Computed values

Formula, System, Theory, Remark, Result
InGaZnO4 in the R3m structure with 11.1% Hf occupancy of the Ga positions (dopant density 1.4×10²¹ cm⁻³), "Ga and Zn on separate crystal planes, periodically arranged neutral dopants, cell fixed to the undoped r2SCAN one, spin-orbit interaction omitted", TASK on r2SCAN geometries, not checked against measurements, "EF − EC (rigid-band approximation, undoped host at the same electron concentration) 1.249 eV; N(EF) of the undoped host with rigid bands filled to the same electron concentration 2.1e+21 per eV per cm³"
tetragonal SnO2 (P42/mnm) doped with 8.6×10²⁰ cm⁻³ Cl (1.56% of the O sites), "periodic dopants (q = 0, site sym. mm2), undoped r2SCAN cell, w/o SOC", LAK on r2SCAN geometries, "not checked against measurements; another form is close in energy, and other methods may prefer it", penetration of the Fermi level into the conduction band 1.060 eV
SnO2 (P42/mnm) doped on the O site at an atomic ratio F/(F+O) of 2.08% (1.1×10²¹ cm⁻³), "periodically repeated neutral dopants, lattice constants fixed at the undoped r2SCAN values, no SOC", HSE06 on r2SCAN geometries, not checked against measurements, Fermi level relative to the conduction band minimum of the undoped host at the same electron concentration with a jellium background 1.356 eV
Ge (Fd-3m) with Sb on 0.781% of the Ge sites (3.4×10²⁰ cm⁻³), "periodic array of neutral dopants, at the undoped r2SCAN lattice, no spin-orbit coupling, conduction band edge taken at L", DFT-r2SCAN, not checked against measurements, "EF − EC (rigid-band approximation, undoped host at the same electron concentration) 0.291 eV; N(EF) of the undoped host with rigid bands filled to the same electron concentration 1.9e+21 per eV per cm³"
Fd-3m germanium host with antimony impurities at 3.12% occupancy of the Ge site (1.4×10²¹ cm⁻³), "periodic neutral impurities, r2SCAN lattice of the undoped host, spin-orbit coupling neglected, conduction band minimum taken at the L point", LAK on r2SCAN geometries, not checked against measurements; the sampled k-points may miss some valleys, penetration of the Fermi level into the conduction band 0.466 eV
bulk Si (Fd-3m) containing Bi_Si defects at a site fraction of 1.56% (7.7×10²⁰ cm⁻³), "periodically repeated neutral dopants, lattice constants fixed at the undoped r2SCAN values, no SOC", HSE06 on r2SCAN geometries, not checked against measurements, penetration of the Fermi level into the conduction band 0.226 eV
ZnO (P63mc) with La on 2.78% of the Zn sites (1.2×10²¹ cm⁻³), "periodic array of neutral dopants, at the undoped r2SCAN lattice, no spin-orbit coupling", DFT-r2SCAN, not checked against measurements, Fermi level relative to the conduction band minimum of the undoped host at the same electron concentration with a jellium background 1.222 eV
ZnO (space group P63mc) doped with 1.2×10²¹ cm⁻³ Lu (2.78% of the Zn sublattice), "periodically repeated neutral dopants, lattice constants fixed at the undoped r2SCAN values, no SOC", HSE06 on r2SCAN geometries, not checked against measurements, penetration of the Fermi level into the conduction band 1.197 eV
SnO2 (P42/mnm) doped on the O site at an atomic ratio F/(F+O) of 3.12% (1.7×10²¹ cm⁻³), "periodically repeated neutral dopants, lattice constants fixed at the undoped r2SCAN values, no SOC", TASK on r2SCAN geometries, not checked against measurements, penetration of the Fermi level into the conduction band 1.478 eV
"In2O3:Sn (Ia-3, 6.25% of In sites, [Sn] = 1.9×10²¹ cm⁻³)", "ordered neutral dopants, site CN = 6 (O neighbors), undoped-host lattice (r2SCAN), site sym. -3, w/o SOC", HSE06 on r2SCAN geometries, "not checked against measurements; another form is close in energy, and other methods may prefer it", "EF − EC (rigid-band approximation, undoped host at the same electron concentration) 1.708 eV; N(EF) of the undoped host with rigid bands filled to the same electron concentration 2.3e+21 per eV per cm³"
heavily doped β-Ga2O3 (C2/m) in which Sn occupies 2.5% of the Ga positions (N_Sn = 9.5×10²⁰ cm⁻³), "r2SCAN cell dimensions of the dopant-free crystal, periodic neutral dopants on 6-coordinate sites with O ligands, spin-orbit effects excluded", LAK on r2SCAN geometries, not checked against measurements, Fermi level relative to the conduction band minimum of the undoped host at the same electron concentration with a jellium background 1.026 eV
4H-SiC (P63mc) with P on 2.08% of the C sites (1.0×10²¹ cm⁻³), "periodic array of neutral dopants, site beside 4 Si (hexagonal), at the undoped r2SCAN lattice, site symmetry 3m, no spin-orbit coupling", TASK on r2SCAN geometries, "not checked against measurements; another form is close in energy, and other methods may prefer it", "EF − EC (rigid-band approximation, undoped host at the same electron concentration) 0.380 eV; N(EF) of the undoped host with rigid bands filled to the same electron concentration 6.1e+21 per eV per cm³"
SiGe (F-43m) with P on 6.25% of the Ge sites (1.5×10²¹ cm⁻³), "ordered alloy, periodic array of neutral dopants, at the undoped r2SCAN lattice, no spin-orbit coupling", DFT-r2SCAN, not checked against measurements; the sampled k-points may miss some valleys, Fermi level relative to the conduction band minimum of the undoped host at the same electron concentration with a jellium background 0.361 eV
ZnO (space group P63mc) doped with 2.6×10²¹ cm⁻³ Ga (6.25% of the Zn sublattice), "periodically repeated neutral dopants, lattice constants fixed at the undoped r2SCAN values, no SOC", DFT-r2SCAN, not checked against measurements, penetration of the Fermi level into the conduction band 1.773 eV
"F-doped InGaZnO4 (R3m, 1.56% of O sites, 7.7×10²⁰ cm⁻³)", "crystal with Ga and Zn in separate layers, periodic array of neutral dopants, site beside 1 Ga and 3 Zn, at the undoped r2SCAN lattice, site symmetry 3m, no spin-orbit coupling", LAK on r2SCAN geometries, "not checked against measurements; another form is close in energy, and other methods may prefer it", Fermi level relative to the conduction band minimum of the undoped host at the same electron concentration with a jellium background 0.973 eV
ZnO (space group P63mc) doped with 1.2×10²¹ cm⁻³ F (2.78% of the O sublattice), "periodically repeated neutral dopants, lattice constants fixed at the undoped r2SCAN values, no SOC", TASK on r2SCAN geometries, not checked against measurements, "EF − EC (rigid-band approximation, undoped host at the same electron concentration) 1.139 eV; N(EF) of the undoped host with rigid bands filled to the same electron concentration 2e+21 per eV per cm³"